Computed values

## Cs2TiTeSe2 (Cmcm, no. 63)
r2SCAN+rVV10 results
average Bader charge of Cs: 0.78 e
average Bader charge of Ti: 1.66 e
average Bader charge of Te: -1.07 e
average Bader charge of Se: -1.08 e

## Rb3Mn2SnF9 (P-3m1, no. 164)
r2SCAN+U results
average Bader charge of Rb: 0.90 e
average Bader charge of Mn: 1.64 e
average Bader charge of Sn: 1.65 e
average Bader charge of F: -0.85 e

## Mg6In5Al (Immm, no. 71)
r2SCAN results
average Bader charge of Mg: 1.44 e
average Bader charge of In: -1.49 e
average Bader charge of Al: -1.19 e

## Tl2InVF6 (P-1)
r2SCAN+U results
average Bader charge of Tl: 0.86 e
average Bader charge of In: 0.98 e
average Bader charge of V: 2.10 e
average Bader charge of F: -0.80 e

## TlV3S5 (C2/m)
r2SCAN results
average Bader charge of Tl: 0.67 e
average Bader charge of V: 1.51 e
average Bader charge of S: -1.04 e

## C16H15NO2S (P-1)
r2SCAN+rVV10 results
average Bader charge of C: 0.15 e
average Bader charge of H: 0.03 e
average Bader charge of O: -1.16 e
average Bader charge of N: -1.33 e
average Bader charge of S: 0.78 e

## Y3Fe2Ge7 (Cmmm, no. 65)
r2SCAN results
average Bader charge of Y: 1.67 e
average Bader charge of Fe: -0.28 e
average Bader charge of Ge: -0.64 e

## Ca4ScGa5 (P4/mmm)
r2SCAN results
average Bader charge of Ca: 1.30 e
average Bader charge of Sc: 1.41 e
average Bader charge of Ga: -1.32 e

## Cs2LiAgF6 (P-3m1, no. 164)
r2SCAN results
average Bader charge of Cs: 0.94 e
average Bader charge of Li: 0.91 e
average Bader charge of Ag: 1.50 e
average Bader charge of F: -0.71 e

## Hf5TiC6 (C2/m, no. 12)
r2SCAN results
average Bader charge of Hf: 2.06 e
average Bader charge of Ti: 1.81 e
average Bader charge of C: -2.02 e

## Ca2ScRh4As3 (P-4m2, no. 115)
r2SCAN results
average Bader charge of Ca: 1.40 e
average Bader charge of Sc: 1.51 e
average Bader charge of Rh: -0.70 e
average Bader charge of As: -0.51 e

## RbAs4O6I (P6/mmm, no. 191)
r2SCAN+rVV10 results
average Bader charge of Rb: 0.90 e
average Bader charge of As: 1.73 e
average Bader charge of O: -1.20 e
average Bader charge of I: -0.60 e